Calculated properties

- quartz (SiO₂) [P3₂21], gallium–phosphorus complex (Ga_Si–P_Si), charge +1, spin 1/2, about C1 symmetry, nucleus: Si with 4 O at 1.60 to 1.64 Å, 3.87 Å from the atom with the most spin: DD-PBE0 on HSE06 geometries (remark: HSE06, which gave the structure, may spread the hole too far; the isotropic part lacks core polarization) isotropic ²⁹Si hyperfine coupling a 1.56 MHz, axial ²⁹Si hyperfine coupling b (A∥ = a + 2b) -0.45 MHz
- 4H-SiC, oxygen–titanium complex (O_C–Ti_Si), 4H polytype, charge +1, spin 1/2, on the hexagonal site of C and the quasi-cubic site of Si, about Cs symmetry, nucleus: Si with 4 C at 1.85 to 1.91 Å, 3.23 Å from the atom with the most spin, mean of 2 alike: r2SCAN on HSE06 geometries (remark: the isotropic part lacks core polarization) isotropic ²⁹Si hyperfine coupling a -14.8 MHz, axial ²⁹Si hyperfine coupling b (A∥ = a + 2b) -0.80 MHz
- β-Si₃N₄ [P6₃/m], silicon–titanium complex (Si_N–Ti_Si), charge +2, spin 3/2, on the N site with 3 Si at a mean 1.74 Å, about Cs symmetry, nucleus: Si with 4 N at 1.73 to 1.74 Å, 4.85 Å from the atom with the most spin, mean of 2 alike: PBEsol on HSE06 geometries (remark: the ground state is unsure; the isotropic part lacks core polarization) isotropic ²⁹Si hyperfine coupling a -6.04 MHz, axial ²⁹Si hyperfine coupling b (A∥ = a + 2b) -0.50 MHz
- Si₂N₂O [Cmc2₁], carbon–carbon complex (C_N–C_N), charge -1, spin 1/2, about C1 symmetry, nucleus: Si with 1 O at 1.63 Å, 2 N at 1.73 to 1.74 Å and 1 C at 1.78 Å, 1.78 Å from the atom with the most spin: DD-PBE0 on HSE06 geometries (remark: the isotropic part lacks core polarization) isotropic ²⁹Si hyperfine coupling a 32.6 MHz, axial ²⁹Si hyperfine coupling b (A∥ = a + 2b) -1.57 MHz
- Si, gold–manganese complex (Au_Si–Mnᵢ), charge 0, spin 2, about Cs symmetry, nucleus: Si with 4 Si at 2.32 to 2.36 Å, 4.83 Å from the atom with the most spin: r2SCAN on HSE06 geometries (remark: sensitive to the k-mesh; the isotropic part lacks core polarization) isotropic ²⁹Si hyperfine coupling a -14.0 MHz, axial ²⁹Si hyperfine coupling b (A∥ = a + 2b) -1.64 MHz
- HfSiO4 [I41/amd], Bi on Hf's site, charge 0, spin 1/2, about D2d symmetry, nucleus: Si with 4 O at 1.62 to 1.63 Å, 3.67 Å from the atom with the most spin, mean of 4 alike: hybrid DFT (HSE06) (remark: the isotropic part lacks core polarization) isotropic ²⁹Si hyperfine coupling a -6.26 MHz, axial ²⁹Si hyperfine coupling b (A∥ = a + 2b) -1.41 MHz